First-principles data

When the 60 In atoms in amorphous mixed oxide of indium, gallium and zinc in the atomic proportions 10:1:1 (defect-free, quenched sample 2) is calculated with DFT (r2SCAN) (remark: not checked against measurements; a learned potential made the glass), the σ of the initial-state In 1s CLS over atoms is 0.26 eV, the lowest initial-state In 1s core-level shift (CLS) with respect to the mean binding energy is -0.73 eV and the largest upward shift of the In 1s core-level binding energy from its site-averaged value (initial-state model) is 0.63 eV.
We ran DFT (r2SCAN) on the 24 In atoms in InGaZnO₄ (amorphous) (defect-free, quenched sample 4) (remark: not checked against measurements; a learned potential made the glass) and found that its σ of the initial-state In 1s CLS over atoms is 0.27 eV, its lowest initial-state In 1s core-level shift (CLS) with respect to the mean binding energy is -0.41 eV and its largest upward shift of the In 1s core-level binding energy from its site-averaged value (initial-state model) is 0.73 eV.